DFT results

Ti4CO (space group I41md), (110) surface, 7.4 Å film by r²SCAN → ⟨dNN⟩ 2.060 Å, separation of the film's two opposite outermost atomic planes 6.349 Å, shortest interatomic contact 1.980 Å
(101) Sc₅IrZn₄ surface (space group P4/mmm, #123), d_slab = 12.8 Å by r²SCAN → ⟨dNN⟩ 2.778 Å, separation of the film's two opposite outermost atomic planes 12.38 Å, shortest interatomic contact 2.564 Å
(101) PtCu₄ surface (space group I4/mmm, #139), d_slab = 10.8 Å by r²SCAN → ⟨dNN⟩ 2.476 Å, separation of the film's two opposite outermost atomic planes 9.978 Å, shortest interatomic contact 2.416 Å
(100) La₂Sc₂BiSb surface (space group I4mm, #107), d_slab = 4.5 Å by r²SCAN → ⟨dNN⟩ 3.107 Å, separation of the film's two opposite outermost atomic planes 2.447 Å, shortest interatomic contact 2.989 Å
PtGe₂ (platinum digermanide) (space group Pnnm, #58), (110) facet, d_slab = 12.7 Å by r²SCAN → ⟨dNN⟩ 2.502 Å, separation of the film's two opposite outermost atomic planes 11.03 Å, shortest interatomic contact 2.455 Å
TiRhPtAu (space group I-4m2), (100) surface, 7.9 Å film by r²SCAN → ⟨dNN⟩ 2.661 Å, separation of the film's two opposite outermost atomic planes 6.350 Å, shortest interatomic contact 2.571 Å
(11-20) VFeSb surface (space group P6₃/mmc, #194), d_slab = 6.5 Å by PBEsol (remark: doubtful) → ⟨dNN⟩ 2.568 Å, separation of the film's two opposite outermost atomic planes 5.004 Å, shortest interatomic contact 2.522 Å
VRu3Si2 (space group P4/mmm), (110) surface, 8.2 Å film by PBEsol → ⟨dNN⟩ 2.473 Å, separation of the film's two opposite outermost atomic planes 6.354 Å, shortest interatomic contact 2.418 Å
(010) IrNi₅Zn₆ surface (space group Cmmm, #65), d_slab = 12.2 Å by r²SCAN → ⟨dNN⟩ 2.454 Å, separation of the film's two opposite outermost atomic planes 10.53 Å, shortest interatomic contact 2.414 Å
(100) CaZn₂Si₂ surface (space group I4/mmm, #139), d_slab = 4.2 Å by r²SCAN → ⟨dNN⟩ 2.538 Å, separation of the film's two opposite outermost atomic planes 2.095 Å, shortest interatomic contact 2.379 Å
LiCNS (space group Pnma), (010) surface, 7.3 Å film by HSE06 → ⟨dNN⟩ 1.499 Å, separation of the film's two opposite outermost atomic planes 6.657 Å, shortest interatomic contact 1.168 Å
(110) Fe₂CuAl₃ surface (space group P4/mmm, #123), d_slab = 4.1 Å by PBEsol → ⟨dNN⟩ 2.476 Å, separation of the film's two opposite outermost atomic planes 2.880 Å, shortest interatomic contact 2.465 Å
rock-salt AgF (space group Fm-3m), (001) surface, 7.3 Å film by PBEsol → ⟨dNN⟩ 2.437 Å, separation of the film's two opposite outermost atomic planes 5.029 Å, shortest interatomic contact 2.428 Å
(001) La₂WN₄ surface (space group Fddd, #70), d_slab = 9.8 Å by HSE06 → ⟨dNN⟩ 2.022 Å, separation of the film's two opposite outermost atomic planes 8.185 Å, shortest interatomic contact 1.855 Å
(110) NbPdZn₂ surface (space group P4/mmm, #123), d_slab = 8.1 Å by r²SCAN → ⟨dNN⟩ 2.625 Å, separation of the film's two opposite outermost atomic planes 6.335 Å, shortest interatomic contact 2.587 Å
(110) cubic lithium sulfide surface, d_slab = 4.0 Å by PBEsol → ⟨dNN⟩ 2.362 Å, separation of the film's two opposite outermost atomic planes 1.794 Å, shortest interatomic contact 2.362 Å
(110) RuCoGa₂ surface (space group Fm-3m, #225), d_slab = 10.3 Å by r²SCAN → ⟨dNN⟩ 2.497 Å, separation of the film's two opposite outermost atomic planes 8.479 Å, shortest interatomic contact 2.444 Å
MnNi₂S₆ (space group C2/m, #12), freestanding sheet, 1-layer-thick film by r2SCAN+rVV10 → ⟨dNN⟩ 2.259 Å, out-of-plane distance between the outermost atoms 2.591 Å, length of lattice vector a 3.314 Å, cell length b 17.15 Å
(110) Ti₂MoAl surface (space group P4/mmm, #123), d_slab = 11.4 Å by r²SCAN → ⟨dNN⟩ 2.689 Å, separation of the film's two opposite outermost atomic planes 9.317 Å, shortest interatomic contact 2.619 Å
(001) Ca₄Mg surface (space group I4/m, #87), d_slab = 10.0 Å by r²SCAN → ⟨dNN⟩ 3.451 Å, separation of the film's two opposite outermost atomic planes 8.083 Å, shortest interatomic contact 3.433 Å
(010) ordered InP₀.₈Sb₀.₂ surface (space group Cm, #8), d_slab = 6.4 Å by HSE06 → ⟨dNN⟩ 2.562 Å, separation of the film's two opposite outermost atomic planes 5.178 Å, shortest interatomic contact 2.509 Å
(100) Hf₂WSi₂ surface (space group P4/mbm, #127), d_slab = 9.9 Å by r²SCAN → ⟨dNN⟩ 2.559 Å, separation of the film's two opposite outermost atomic planes 8.699 Å, shortest interatomic contact 2.408 Å
(100) Cs₂VOF₅ surface (space group I4mm, #107), d_slab = 12.4 Å by r²SCAN → ⟨dNN⟩ 2.081 Å, separation of the film's two opposite outermost atomic planes 11.90 Å, shortest interatomic contact 1.625 Å
(11-20) FePtPdNi surface (space group R3m, #160), d_slab = 5.3 Å by PBEsol → ⟨dNN⟩ 2.488 Å, separation of the film's two opposite outermost atomic planes 4.030 Å, shortest interatomic contact 2.433 Å